Calculated properties

Co2Pd6Ni (space group Fmmm) by PBEsol → magnetic moment 0.76 Bohr magnetons per atom
monoclinic NiMg4O5 (space group No. 12), (100) facet, 4.3 Å thick film by r2SCAN (remark: doubtful) → magnetic moment 0.11 Bohr magnetons per atom
monoclinic VZrHfS6 (space group No. 8) by HSE06+D3(BJ) → magnetic moment 0.11 Bohr magnetons per atom
FeCo2Pt (space group I-4m2) by PBEsol → magnetic moment 1.58 Bohr magnetons per atom
Ti4MnCo5 (space group P4/mmm), (110) surface, 4.2 Å film by PBEsol → magnetic moment 0.45 Bohr magnetons per atom
Co5Ni (space group P-62m), (10-10) surface, 7.4 Å film by PBEsol → magnetic moment 1.56 Bohr magnetons per atom
hexagonal PbCuEr (space group No. 186) by PBEsol+SOC → magnetic moment 0.82 Bohr magnetons per atom
orthorhombic FeTlBr3 (space group No. 62), (001) facet, 15.1 Å thick film by optPBE-vdW → magnetic moment 0.80 Bohr magnetons per atom
tetragonal FeCaPC (space group No. 129) by HSE06 → magnetic moment 0.31 Bohr magnetons per atom
Ag2Cr2SnS6 (space group C2/m) by PBEsol → magnetic moment 0.55 Bohr magnetons per atom
tetragonal CrTi2Zr2N5 (space group No. 139), (110) facet, 8.7 Å thick film by r2SCAN → magnetic moment 0.31 Bohr magnetons per atom
Nd2Bi3SbO8I2 (space group I4mm) by HSE06 → magnetic moment 0.38 Bohr magnetons per atom
ScCrO3 (space group Pnma), (001) surface, 5.0 Å film by HISS (remark: not the ground state) → magnetic moment 0.60 Bohr magnetons per atom
orthorhombic RuIrSr4O8 (space group No. 65) by rVV10 → magnetic moment 0.19 Bohr magnetons per atom
tetragonal Co5Fe (space group No. 123), (101) facet, 14.3 Å thick film by r2SCAN → magnetic moment 1.98 Bohr magnetons per atom
tetragonal vanadium(III) oxyfluoride (space group No. 92), (001) facet, 4.6 Å thick film by r2SCAN → magnetic moment 0.67 Bohr magnetons per atom